* AlIn2Zr3 in P4/mmm, #123: r2SCAN meta-GGA cell length a 3.112 Å, c 13.03 Å, theoretical density 6.976 g/cm3, mean NN distance 3.042 Å, minimum atomic pair distance r_min 2.972 Å
* Ni9Pd2Pt in P4/mmm, #123, gallium substituting for platinum, 1 in 4: r2SCAN meta-GGA cell length a 3.609 Å, c 10.82 Å, mean dopant-site bond length (CN = 12) 2.529 Å, relative variation of the volume per atom -0.422 %
* AlGa5AsSb5 in Pm, #6: r2SCAN meta-GGA cell length a 7.426 Å, lattice parameter b 4.290 Å, c 10.51 Å
* AlSr in Cmcm, #63, tin substituting for aluminum (4-fold site), 1 in 16: r2SCAN meta-GGA cell length a 10.00 Å, lattice parameter b 8.110 Å, c 5.927 Å, mean dopant-site bond length (CN = 4) 3.005 Å, relative variation of the volume per atom 0.667 %